{"compound": "CsNaHgF6", "space_group": "P3m1, no. 156", "method": "PBEsol", "lowest optical-branch frequency at the BZ center (negative for an imaginary mode) [1/cm]": -81.52}